A Si dangling bond (backed by three Si, a model of the Pb1 centre) near the interface of Si(001)/SiO2 interface, model 4 (0.8 Å into the Si from interface 2) was studied in TASK (remark: one site in one model; one charge is only metastable; the same calculation in HSE06 failed its lab check), where its ε(+1/0) − E_VBM, Si equals -0.39 eV.